S3SiTe3Y8 [R-3m, #166] by r²SCAN+rVV10 → states at the Fermi level 0.40 per eV per atom